ordered Ba0.5Sr0.5PbO2 (Cmmm) by LDA (remark: doubtful: the cell and its end members may not have kept one structure) -> ΔH_mix relative to Ba3SrO4 (Cmmm) and Pb3SrO4 (Cmmm) -33.59 meV atom⁻¹